Computed values

hydroxylated α-Al2O3(0001) (15.3 bridging OH/nm²), band of the O-H stretch of hydrogen-bonded OH bonded to two Al (one mode per cell) at the reacting site before the step O-H* + Si(nPr)Cl3 → O-Si(nPr)Cl2* + HCl, simulation cell of 1.4 nm²; r²SCAN+rVV10; average bond length for the stretching mode: 0.973 angstrom; Cartesian force constant of the bonded pair projected onto the bond axis: 43.7 eV/Å²; H···O hydrogen-bond length: 2.08 angstrom
zinc-blende GaAs (F-43m), O on As's site next to Sn on Ga's site, charge 0, C3v symmetry; HSE06 at r²SCAN's lattice; mean O–Ga distance over 3 neighbors of the defect O atom in a 64-site cell with one k-point: 1.997 angstrom
gaseous TiHCl, name: chlorohydridotitanium; binary-encounter-Bethe (BEB) theory on G0W0 levels//ωB97X-D3(BJ) (remark: not checked against measurements); maximum total ionisation cross section by electron impact: 8.48 Å²; peak position of the electron-impact ionization cross section: 66 eV
amorphous HfO2 with 6.7 OH groups per square nanometer, reaction O-AlMe2* + H2O → O-AlMe(OH)* + CH4 (co-reactant's ligand exchange; following O-H* + AlMe3 → O-AlMe2* + CH4; the grafted Al is bonded to one O and one OH of the surface), surface supercell of 1.19 nm²; r²SCAN+rVV10 (remark: not checked against measurements; one patch of a glass that a learned potential made; other bonds change too); ΔE_rxn from the separated reactants to the separated products: -0.93 eV; E(adsorbed products) − E(separated reactants), before desorption: -1.14 eV; ΔE_des of the gaseous product: 0.20 eV